DFT results

According to scalar-relativistic r2SCAN, the isolated neutral Br–Pd diatomic system (lowest-lying state found, unrestricted orbitals) has a ⟨S^2⟩ at 0.3 Å separation of 0.75, a ⟨S^2⟩ at 0.35 Å separation of 1.75, a ⟨S^2⟩ at 0.4 Å separation of 0.75, a ⟨S^2⟩ at 0.45 Å separation of 0.75, a ⟨S^2⟩ at 0.5 Å separation of 0.75 and a ⟨S^2⟩ at 0.6 Å separation of 0.75. According to HSE06 on r2SCAN geometries, an O atom (bonded to 3 Ga; 3.70 Å from the defect) at an O vacancy (charge +2; the missing O was bonded to 3 Ga; nearest metals Ga at 2.2 Å, Ga at 2.4 Å, Ga at 2.7 Å, Ga at 3.4 Å and Ga at 3.5 Å) in amorphous Ga2O3 (a-Ga2O3) (remark: such values missed their lab check; a learned potential made the glass) has a ¹⁷O QCC (C_Q) of 6.93 MHz. According to HSE06 on r2SCAN+rVV10 geometries, w-Al0.75Sc0.25N:Ga with Ga at 8.33% of cation sites ((0001) film, in-plane biaxial strain +3%, a single quasi-random Al32Sc12Ga4N48 configuration, best (lowest) unconstrained path found for reversing P in 48 f.u.) (remark: not checked against measurements) has an energy barrier to polarisation reversal, ΔE_b of 54.8 meV per formula unit. At the r²SCAN level, a Zn atom (bonded to 5 O; 3.51 Å from the defect) at interstitial H (charge +1; as a hydroxyl; nearest metals Zn at 2.5 Å, In at 2.5 Å, In at 2.7 Å, In at 2.7 Å and In at 2.8 Å) in amorphous In-Zn oxide (In:Zn = 1:2) (remark: not checked against measurements; a learned potential made the glass; without the cell's charged background, about 0.2 eV higher per unit of positive charge; with the core hole its sign may differ) shows an initial-state Zn 1s core-level shift (CLS) from the mean Zn binding energy in the defect-free film of -0.12 eV and a Zn 1s binding energy shift in the initial-state approximation, relative to the same atom without the defect of 0.06 eV. At the rev-vdW-DF2//r2SCAN+rVV10 level, the reaction Mo(C6H6)2 → C12H11Mo* + H* (by C-H scission) at a full inhibitor layer of butanethiol (bound by BuSH → C4H9S* + ½ H2; 5.9 per nm²) on bare (110) face of molybdenum (1.54 nm² supercell) (remark: not checked against measurements; from a constrained structure, not a true saddle; the inhibitors move aside, over an unknown barrier) shows an activation energy E_a referenced to the adsorbed state of 6.96 eV. At the r²SCAN level, an O atom (bonded to 1 In, 1 Ga and 2 Zn; 3.78 Å from the defect) at an O vacancy holding two H (charge +2; as one H on metal and a hydroxyl; the missing O was bonded to 2 In and 1 Zn; nearest metals In at 2.1 Å, In at 2.1 Å, Zn at 2.6 Å, Zn at 3.6 Å and Zn at 3.6 Å) in reduced-density amorphous InGaZnO4 (ρ = 5.53 g cm⁻³) (remark: not checked against measurements; a learned potential made the glass; without the cell's charged background, about 0.2 eV higher per unit of positive charge; with the core hole its sign may differ) shows an initial-state O 1s core-level shift (CLS) from the mean O binding energy in the defect-free film of 0.66 eV and an O 1s binding energy shift in the initial-state approximation, relative to the same atom without the defect of 0.39 eV. According to transition-state theory on rev-vdW-DF2//r2SCAN+rVV10, the reaction MoCl5 → MoCl4* + Cl* at a full inhibitor layer of isopropanol (bound by iPrOH → C3H7O* + ½ H2; 4.0 per nm²), less one molecule per cell, on bare (110) face of tungsten (A = 1.48 nm², P = 10 Pa) (remark: not checked against measurements; from a constrained structure, not a true saddle; its electronic state is in doubt; other bonds change too; the inhibitors move aside, over an unknown barrier; with estimated vibrations) has a log10 of the net rate per site in s⁻¹ at 250 °C, ignoring competing reactions of 4.1, a log10 of the net rate per site in s⁻¹ at 400 °C, ignoring competing reactions of 4.1 and a log10 of the net rate per site in s⁻¹ at 550 °C, ignoring competing reactions of 4.0. According to rev-vdW-DF2, the band of the Si-H stretch of SiH bonded to three Si (one mode per cell) at the reacting site after the step SiH3CH3(g) → SiH2CH3* + H* (at the two atoms of one dimer (bare Si and bare Si)) on adsorbate-free Si(001)-(2x1) (cell area 2.4 nm²) (remark: not checked against measurements; the product may have lower forms) has an IR intensity per cell from the dynamic dipole normal to the surface of 11 km/mol. At the PBEsol + Boltzmann transport with a constant mean free path level, As3Sn4 (space group R-3m, No. 166) (r2SCAN-optimized geometry) (remark: not checked against measurements; without dispersion, so weakly bound layers or chains may lie too far apart) shows a Δρ_⊥/ρ_0 (orbital, averaged over three axes, Bλ = 100 T·nm) of 4.9 %, a Δρ_⊥/ρ_0 (orbital, averaged over three axes, Bλ = 1000 T·nm) of 100 %, a longitudinal orbital magnetoresistance Δρ/ρ at Bℓ = 100 T nm, averaged over three axes of 2.7 % and a longitudinal orbital magnetoresistance Δρ/ρ at Bℓ = 1000 T nm, averaged over three axes of 49 %. At the LAK on r2SCAN geometries level, an O atom (bonded to 3 In and 1 Zn; 3.37 Å from the defect) at an O vacancy holding one H (charge +1; as H on metal; the missing O was bonded to 1 In, 1 Ga and 2 Zn; nearest metals Ga at 1.7 Å, Zn at 2.1 Å, In at 2.5 Å, Zn at 2.8 Å and Zn at 3.5 Å) in amorphous mixed oxide of indium, gallium and zinc in the atomic proportions 4:2:3 (remark: such values missed their lab check; a learned potential made the glass) shows a ¹⁷O QCC (C_Q) of 2.15 MHz. At the LAK + Boltzmann transport with a constant mean free path level, Mg3Pt (space group P63/mmc, No. 194) (r2SCAN-optimized geometry) (remark: not checked against measurements) shows a Δρ_⊥/ρ_0 (orbital, averaged over three axes, Bλ = 100 T·nm) of 1.7 %, a Δρ_⊥/ρ_0 (orbital, averaged over three axes, Bλ = 1000 T·nm) of 36 %, a longitudinal orbital magnetoresistance Δρ/ρ at Bℓ = 100 T nm, averaged over three axes of 0.79 % and a longitudinal orbital magnetoresistance Δρ/ρ at Bℓ = 1000 T nm, averaged over three axes of 15 %. According to r2SCAN-D4//ωB97X-D3(BJ), the gas-phase dissociative electron attachment e⁻ + Htriaz → CH3CHNNNHCH(CH3)2⁻ + CH3 (parent molecule: 1,3-diisopropyltriazene) (remark: not checked against measurements) has a minimum energy thermochemically required for the reaction at 0 K of 2.03 eV.